Task: estimate the r²SCAN result for Pd4Se (space group #114) (+1% biaxial strain in the (001) plane, other dimensions held).
Answer: average nearest-neighbor distance ⟨dNN⟩ 2.490 angstrom, shortest Pd–neighbor distance in the first coordination shell 2.490 angstrom and first-shell Pd bond distance (max.) 3.179 angstrom

Q: What does r²SCAN give for a sheet of TaSnS3Se (+2% biaxial strain in its plane)?
A: The average nearest-neighbor distance ⟨dNN⟩ is 2.497 angstrom, the out-of-plane distance between the outermost atoms is 2.911 angstrom, the shortest Ta–neighbor distance in the first coordination shell is 2.358 angstrom and the first-shell Ta bond distance (max.) is 2.684 angstrom.

Task: estimate the r2SCAN+D3(BJ) result for SiCl3 (space group #12) (+2.25% shear strain between [010] and [100]).
Answer: average nearest-neighbor distance ⟨dNN⟩ 2.030 angstrom, shortest Cl–neighbor distance in the first coordination shell 2.029 angstrom and first-shell Cl bond distance (max.) 2.032 angstrom

Q: What does GGA-PBEsol give for D023 zirconium trialuminide (+2% biaxial strain in the (001) plane, other dimensions held)?
A: The average nearest-neighbor distance ⟨dNN⟩ is 2.875 angstrom, the shortest Al–neighbor distance in the first coordination shell is 2.874 angstrom and the first-shell Al bond distance (max.) is 3.042 angstrom.

Task: estimate the GGA-PBEsol result for a 2D form of SbNbC2 (-2.4% uniaxial strain in its plane, at right angles to a shortest lattice vector).
Answer: average nearest-neighbor distance ⟨dNN⟩ 2.074 angstrom, out-of-plane distance between the outermost atoms 3.678 angstrom, shortest Nb–neighbor distance in the first coordination shell 2.001 angstrom, first-shell Nb bond distance (max.) 2.103 angstrom and in-plane lateral strain 1.063 %

Task: estimate the GGA-PBEsol result for lutetium monotelluride (LuTe) (space group #225) (on the lattice of LaTe).
Answer: average nearest-neighbor distance ⟨dNN⟩ 3.194 angstrom and average distance from the Lu site to its 6 nearest neighbors 3.194 angstrom

Q: What does GGA-PBEsol give for WTa2 (space group #69) (+1.5% uniaxial strain along [100], other dimensions held)?
A: The average nearest-neighbor distance ⟨dNN⟩ is 2.763 angstrom, the shortest W–neighbor distance in the first coordination shell is 2.763 angstrom and the first-shell W bond distance (max.) is 2.827 angstrom.

Q: What does PBE+D3(BJ) give for CdSiN2 (space group #187) (on the lattice of ZnSiN2)?
A: The average nearest-neighbor distance ⟨dNN⟩ is 1.813 angstrom and the average distance from the Cd site to its 3 nearest neighbors is 1.813 angstrom.

Q: What does GGA-PBEsol give for GaSrLiP2 (space group #119) (on the lattice of LiBaGaP2)?
A: The average nearest-neighbor distance ⟨dNN⟩ is 2.647 angstrom and the average distance from the Sr site to its 8 nearest neighbors is 3.315 angstrom.

Q: What does r²SCAN give for Rb6ClBr5 (space group #12) (+1% biaxial strain in the (100) plane, other dimensions held)?
A: The average nearest-neighbor distance ⟨dNN⟩ is 3.545 angstrom, the shortest Rb–neighbor distance in the first coordination shell is 3.530 angstrom and the first-shell Rb bond distance (max.) is 4.197 angstrom.

Q: What does GGA-PBEsol give for TaMoC2 (space group P4/mmm) (on the lattice of TaNbC2)?
A: The average nearest-neighbor distance ⟨dNN⟩ is 2.221 angstrom and the average distance from the Mo site to its 6 nearest neighbors is 2.223 angstrom.

Q: What does r²SCAN give for CuCrS2 (space group R3m) (+3% biaxial strain in the (0001) plane, other dimensions held)?
A: The average nearest-neighbor distance ⟨dNN⟩ is 2.318 angstrom, the shortest S–neighbor distance in the first coordination shell is 2.217 angstrom and the first-shell S bond distance (max.) is 2.547 angstrom.

Task: estimate the GGA-PBE result for Zn4CuRu (space group #191) (on the lattice of NiCuZn4).
Answer: average nearest-neighbor distance ⟨dNN⟩ 2.484 angstrom and average distance from the Ru site to its 14 nearest neighbors 2.720 angstrom

Q: What does GGA-PBEsol give for GaAlN2 (space group Cm) (+1% uniaxial strain along [010], other dimensions held)?
A: The average nearest-neighbor distance ⟨dNN⟩ is 1.910 angstrom, the shortest Ga–neighbor distance in the first coordination shell is 1.942 angstrom and the first-shell Ga bond distance (max.) is 1.967 angstrom.

Q: What does GGA-PBEsol give for AlNiCo2 (space group #47) (on the lattice of Co2PtAl)?
A: The average nearest-neighbor distance ⟨dNN⟩ is 2.503 angstrom and the average distance from the Ni site to its 12 nearest neighbors is 2.568 angstrom.

Q: What does GGA-PBEsol give for a 2D form of platinum dioxide (PtO2) (+1.6% biaxial strain in its plane)?
A: The average nearest-neighbor distance ⟨dNN⟩ is 2.040 angstrom, the out-of-plane distance between the outermost atoms is 1.806 angstrom, the shortest Pt–neighbor distance in the first coordination shell is 2.040 angstrom and the first-shell Pt bond distance (max.) is 2.040 angstrom.